| Formula | Case | Method | Remark | Result |
|---|---|---|---|---|
| low-k organosilicate glass (SiCOH) with a 1:3 CH3:Si ratio (Si30C10O55H30 supercell) | reaction Si-CH3 + H2 → Si-H + CH4 of one molecule with one Si-CH3 bond, at one 1.83 Å bond picked for a low product, with the attacked Si bonded to 3 O and 1 C, and the leaving C to 3 H and 1 Si at angles of 110°, 111° and 112° to the bond, in the product | r2SCAN+rVV10 | the glass is a bond-switching model | partial charge of the attacked silicon from Bader analysis 3.13 e; Bader charge on the attacking H atom of the molecule -0.66 e |
| methyl-terminated OSG (SiCOH) with Me/Si ≈ 0.67 (Si27C18O45H54 cell) | reaction Si-O + HCl → Si-Cl + H-O of one molecule with one Si-O bond, at one 1.64 Å bond picked for a low product, with the attacked Si bonded to 3 O and 1 C, and the leaving O to 2 Si at an angle of 140° to the bond, with the molecule beside it, before it reacts | r2SCAN+rVV10 | the glass is a bond-switching model | partial charge of the attacked silicon from Bader analysis 3.16 e; net atomic charge of the leaving O from Bader analysis -1.65 e; QTAIM charge of the molecule's Cl atom -0.35 e; QTAIM charge of the transferred H atom 0.34 e |
| amorphous hydrogenated silicon carbonitride (a-SiCN:H) containing 39 at.% hydrogen (Si36N22C28H54 model) | reaction Si-C + NH3 → Si-NH2 + H-C of one molecule with one Si-C bond, transition state of attack on Si bonded to 1 N and 3 C, at one 1.96 Å bond chosen for a low-energy TS, the leaving C linked to 1 H and 3 Si with angles of 102°, 111° and 121° to that bond | r2SCAN+rVV10 | the glass is a bond-switching model | partial charge of the attacked silicon from Bader analysis 2.88 e; net atomic charge of the leaving C from Bader analysis -1.94 e; QTAIM charge of the molecule's N atom -1.48 e; QTAIM charge of the transferred H atom 0.51 e |
| hydrogenated amorphous silicon carbide (SiC:H) with 42% H (modelled as Si40C44H60) | reaction Si-CH3 + HF → Si-F + CH4 of one molecule with one Si-CH3 bond, at one 1.86 Å bond picked as typical, with the attacked Si bonded to 4 C, and the leaving C to 3 H and 1 Si at angles of 107°, 113° and 114° to the bond, in the product | r2SCAN+rVV10 | the glass is a bond-switching model | partial charge of the attacked silicon from Bader analysis 2.90 e; QTAIM charge of the molecule's F atom -0.87 e |
| hydrogenated amorphous silicon nitride (SiN:H) with 20% H (modelled as Si44N62H26) | reaction Si-N + H2S → Si-SH + H-N of one molecule with one Si-N bond, at one 1.77 Å bond picked as typical, with the attacked Si bonded to 1 H and 3 N, and the leaving N to 3 Si at angles of 106° and 126° to the bond, with the molecule beside it, before it reacts | r2SCAN+rVV10 | the glass is a bond-switching model | partial charge of the attacked silicon from Bader analysis 2.98 e; net atomic charge of the leaving N from Bader analysis -2.30 e; QTAIM charge of the molecule's S atom 0.00 e; QTAIM charge of the transferred H atom -0.01 e |
| hydrogenated amorphous silicon, with 10% H (modelled as H12Si108) | reaction Si-Si + H2 → Si-H + H-Si of one molecule with one Si-Si bond, at one 2.34 Å bond picked for a low transition state, with the attacked Si bonded to 4 Si, and the leaving Si to 4 Si at angles of 93°, 104° and 139° to the bond, in the product | r2SCAN+rVV10 | a learned potential made the glass | partial charge of the attacked silicon from Bader analysis 0.55 e; net atomic charge of the leaving Si from Bader analysis 0.61 e; Bader charge on the attacking H atom of the molecule -0.65 e; QTAIM charge of the transferred H atom -0.64 e |
| organosilicate glass (SiCOH) with 25% of its bridges as Si-CH2-Si (Si32C16O48H32 model) | reaction Si-C + HCl → Si-Cl + H-C of one molecule with one Si-C bond, prior to the molecule's approach to one 1.86 Å bond taken as typical, where the attacked silicon bonds to 2 O and 2 C and the departing carbon to 2 H and 2 Si, making angles of 107°, 110° and 115° with the bond | r2SCAN+rVV10 | the glass is a bond-switching model | partial charge of the attacked silicon from Bader analysis 3.04 e; net atomic charge of the leaving C from Bader analysis -1.40 e |
| amorphous Si40O40N18C10H14 cell representing SiOCN with 11 at.% H | reaction Si-O + NH3 → Si-NH2 + H-O of one molecule with one Si-O bond, at one 1.65 Å bond picked for a low transition state and for a low product, with the attacked Si bonded to 2 O and 2 N, and the leaving O to 2 Si at an angle of 134° to the bond, at the transition state | r2SCAN+rVV10 | the glass is a bond-switching model | partial charge of the attacked silicon from Bader analysis 3.13 e; net atomic charge of the leaving O from Bader analysis -1.55 e; QTAIM charge of the molecule's N atom -1.52 e; QTAIM charge of the transferred H atom 0.57 e |
| vitreous SiO2 | reaction Si-O + HCl → Si-Cl + H-O of one molecule with one Si-O bond, transition state for attack on a representative 1.61 Å Si–O bond, attacked Si coordinated by 4 O, leaving O by 2 Si at 158° to that bond | r2SCAN+rVV10 | a learned potential made the glass | partial charge of the attacked silicon from Bader analysis 3.19 e; net atomic charge of the leaving O from Bader analysis -1.50 e; QTAIM charge of the molecule's Cl atom -0.73 e; QTAIM charge of the transferred H atom 0.66 e |